Crystal & Symmetry & Method & Bulk modulus [GPa] \\
\hline
hexagonal Y₂AlN₃ & P6₃mc & DFT (PBEsol) & 130 \\